BiCuYb in P6$_{3}$mc; HSE06 hybrid DFT; theoretical E$_{g}$ 0.0 eV
Ag$_{5}$IrSc$_{6}$ (010) in Cmmm, film 21.4 angstroms in thickness; HSE06 hybrid DFT; theoretical E$_{g}$ 0.0 eV
InBi in Pmmn; HSE06 hybrid DFT; theoretical E$_{g}$ 0.0 eV
Nb$_{2}$HfP in Cmcm; r2SCAN+SOC; theoretical E$_{g}$ 0.0 eV
Cu$_{2}$RuNi$_{2}$Ir in C2/m; HSE06 hybrid DFT; theoretical E$_{g}$ 0.0 eV
Al$_{6}$CuRu$_{3}$ (010) in Amm2, film 6.5 angstroms in thickness; r2SCAN meta-GGA; theoretical E$_{g}$ 0.0 eV
Al$_{4}$Ni$_{3}$Ru$_{2}$Ti (110) in P4mm, film 4.2 angstroms in thickness; HSE12s; theoretical E$_{g}$ 0.0 eV
AgAuSc, film with its surfaces parallel to the (110) planes, about 7 Å thick, with palladium in place of the outermost silver; HSE06 hybrid DFT; theoretical E$_{g}$ 0.0 eV
InPd$_{2}$Sb (001) in P2$_{1}$/c, film 6.1 angstroms in thickness; HSE06 hybrid DFT; theoretical E$_{g}$ 0.0 eV
AlTl$_{2}$NaF$_{6}$ (110) in Fm$\bar{3}$m, film 8.8 angstroms in thickness; HSEsol+SOC; theoretical E$_{g}$ 4.9 eV
Ba2AuCu in Amm2; HISS; theoretical E$_{g}$ 0.0 eV
Ga3AlN4 in Cm, (010) surface, 6.3 Å film; PBE0@PBE; theoretical E$_{g}$ 4.0 eV [measured: Al0.25Ga0.75N (alloy): optical gap = 4.2 eV (film, nanostructure, 10 K, approximate absorption edge, waveguide layer in GaN quantum dot heterostructure, photoluminescence excitation)]